Calculated properties

CH3CHCH2* on N/Ti-terminated TiN(100) by rev-vdW-DF2 -> longest C-H bond length within the adsorbate 1.11 Å, longest C-C bond length within the adsorbate 1.50 Å
CH4 adsorbed on Co/Si-terminated CoSi(100) by rev-vdW-DF2 -> longest C-H bond length within the adsorbate 1.12 Å
C2H6* on Al/Ir-terminated IrAl(110) by rev-vdW-DF2 -> longest C-H bond length within the adsorbate 1.11 Å, C-C bond length within the adsorbate 1.52 Å